First-principles data

At the optB88-vdW level, a (11-20) slab of Al4CuPt [R-3m] (film 4.1 angstroms in thickness) shows an average DOS within approximately ±0.2 eV of the Fermi level of 0.575 states/eV per atom.